First-principles data

1. tantalum disilicide (#151), Mg_Ta, 1 in every 9 substituted: DFT-PBEsol energy of substitution 2.6 eV
2. In3Ir (#136), Tl_In (2-fold site), 1 in every 24 substituted: SG4 (remark: doubtful: it includes the strain energy of another functional's geometry) energy of substitution 0.5 eV
3. L10 VIr (P4/mmm), Mo substituting for V, 1 in 16: DFT-HSE06 energy of substitution 0.4 eV
4. Pb4SeTe3 (Pmmm), Bi substituting for Pb (site 2 of 3), 1 in 16: r2SCAN+SOC (remark: doubtful: it includes the strain energy of another functional's geometry) energy of substitution 0.5 eV
5. Al5CoIr4 (#123), Fe_Co, 1 in every 4 substituted: DFT-r2SCAN (remark: doubtful) energy of substitution 0.6 eV
6. ZnMg3Ba2 (#166), Cd_Mg, 1 in every 12 substituted: MACE-MPA-0 (machine-learned potential) energy of substitution -0.4 eV
7. ZrCo2Si2 (#139), Ag_Zr, 1 in every 5 substituted: AM05 (remark: doubtful: it includes the strain energy of another functional's geometry) energy of substitution 3.8 eV
8. Nb3TaAs2P2 (#5), S_As (site 2 of 2), 1 in every 8 substituted: DFT-HSE06 (remark: doubtful: it includes the strain energy of another functional's geometry) energy of substitution -0.6 eV